1. hexagonal CsBrF2 (space group P6_3/mmc, #194): r2SCAN theoretical density 3.348 g/cm³, ⟨d_NN⟩ 2.234 angstrom, lattice constant a 4.958 angstrom, unit-cell parameter c 11.69 angstrom, average distance from the Cs site to its 6 nearest neighbors 3.015 angstrom
2. AuInSn (space group Ima2): r2SCAN theoretical density 10.42 g/cm³, ⟨d_NN⟩ 2.957 angstrom, lattice constant a 5.977 angstrom, lattice constant b 6.781 angstrom, unit-cell parameter c 6.769 angstrom, average distance from the Au site to its 10 nearest neighbors 2.966 angstrom
3. monoclinic SrN3Br (space group P2_1/m, #11): r2SCAN theoretical density 3.809 g/cm³, ⟨d_NN⟩ 1.885 angstrom, lattice constant a 5.516 angstrom, lattice constant b 4.333 angstrom, unit-cell parameter c 7.785 angstrom, conventional unit-cell parameter β 100.9 deg
4. trigonal HfTaNbC3 (space group P-3m1, #164): r2SCAN theoretical density 11.68 g/cm³, ⟨d_NN⟩ 2.250 angstrom, lattice constant a 3.195 angstrom, unit-cell parameter c 15.71 angstrom, average distance from the Hf site to its 6 nearest neighbors 2.294 angstrom